First-principles data

Formula; Space group; Functional; Result
GaWMn2; Fm-3m; DFT-r2SCAN; E_f 0.01 eV atom⁻¹
TlAcI; R-3m; r2SCAN+rVV10 shifted to the HSE06 gap; "theoretical absorption onset energy minus bandgap 0.52 eV; lowest photon energy with direct absorption coefficient α_dir ≥ 10 μm⁻¹ 1.57 eV; direct optical absorption coefficient α at λ = 589 nm 61 per μm; maximum theoretical PV efficiency for a 0.5-micrometer-thick absorber (direct absorption only) 14.0 %"